Calculated properties

F at the Σ5 (001) twist grain boundary in bcc Mo, substituting for Mo 0.2 Å from the boundary plane, one solute atom per 0.99 nm²; r²SCAN (remark: this method missed its lab check; the solute relaxes over 1 Å off that site); energy of the segregated solute minus that of the solute on a substitutional site in bulk Mo -2.23 eV